Within r2SCAN, LiMnCoGe (F-43m) is found to have a formation energy of -0.2 eV/atom.
monoclinic Cu2MoO6Pt (P2/c, monoclinic) (spin polarization neglected) was studied in r2SCAN, where its formation energy equals -1.1 eV/atom.
Within r2SCAN, monoclinic CdSe4Ti2 (C2/m, monoclinic) is found to have a formation energy of -1.1 eV/atom.
Within HSE06+D3, orthorhombic Br2Co2O5Sr3 (Cmce, orthorhombic) is found to have a formation energy of -2.2 eV/atom.
Within r2SCAN, orthorhombic O5TiZn3 (Pca21, orthorhombic) is found to have a formation energy of -2.1 eV/atom.
triclinic Ba2NiO5Pd (P-1, triclinic) was studied in r2SCAN+U, where its formation energy equals -1.9 eV/atom.
rhombohedral Cs2FeNiO4 (R-3, rhombohedral) was studied in r2SCAN+U, where its formation energy equals -1.5 eV/atom.
monoclinic Co3CuO4 (C2/m, monoclinic) was studied in r2SCAN+U, where its formation energy equals -1.1 eV/atom.
Within r2SCAN, hexagonal B4MgW (P6/mmm, hexagonal) is found to have a formation energy of -0.3 eV/atom.
trigonal B4C3Re2W3 (P3m1, trigonal) was studied in r2SCAN, where its formation energy equals -0.3 eV/atom.
Within r2SCAN, antifluorite PRh2 is found to have a formation energy of -0.8 eV/atom.
MgMn3Ni4 (P4/mmm) was studied in r2SCAN, where its formation energy equals -0.3 eV/atom.
monoclinic Ir3P2Pt2 (C2/c, monoclinic) was studied in r2SCAN+rVV10, where its formation energy equals -0.2 eV/atom.
cubic Te2V (Pa-3, cubic) was studied in r2SCAN+rVV10, where its formation energy equals -0.5 eV/atom.
Within r2SCAN+rVV10, trigonal As2Ga2Zn (P3, trigonal) is found to have a formation energy of -0.3 eV/atom.
Within r2SCAN+rVV10, Zr3Se7 (C2/m) is found to have a formation energy of -1.4 eV/atom.
orthorhombic GaLaTe3 (Cmcm, orthorhombic) was studied in r2SCAN+rVV10, where its formation energy equals -1.0 eV/atom.
MnFe5Pt2 (P-4m2) was studied in r2SCAN, where its formation energy equals -0.2 eV/atom.
Within r2SCAN+rVV10, monoclinic O9P4 (P21/m, monoclinic) is found to have a formation energy of -2.1 eV/atom.
Ga3WN5 (Pc) was studied in r2SCAN+rVV10, where its formation energy equals -0.6 eV/atom.
tetragonal Ba4P4Si (P42/nmc, tetragonal) was studied in LAK, where its formation energy equals -1.1 eV/atom.
monoclinic BaHfTe2 (Pm, monoclinic) was studied in r2SCAN, where its formation energy equals -1.4 eV/atom.
Within r2SCAN+rVV10, triclinic Cu2O6Se (P-1, triclinic) is found to have a formation energy of -0.6 eV/atom.
YCu6O8 (Fm-3m) was studied in r2SCAN+U, where its formation energy equals -1.3 eV/atom.